First-principles data

When the (010) surface of beta-MoO3 in P21/c (ending in O over half a plane of O and Mo, from the bulk band edges) is calculated with HSE06 hybrid DFT, the ionization potential is 9.24 eV. As measured, MoO3 (Pnma) has an ionisation energy of 9.5 eV.